DFT results

Task: estimate the transition-state theory on rev-vdW-DF2//r2SCAN+rVV10 result for the reaction [C4H9N]H* + HfCl4 → [C4H9N]HfCl3* + HCl at a full inhibitor layer of butylamine (bound by BuNH2 → C4H10N* + ½ H2; 6.1 per nm²), less one molecule per cell, on bare W(110) (1.48 nm² cell, gas at 10 Pa) (remark: not checked against measurements; from a constrained structure, not a true saddle; the top may be a constrained point on the way into the layer; with estimated vibrations).
Answer: Arrhenius activation energy E_a with the adsorbed state as initial state, T = 250 °C 2.24 eV, log10[k(250 °C)/s⁻¹] for the adsorbed precursor state reacting -9.4 and decadic logarithm of the reaction probability per incident molecule at 250 °C -23.6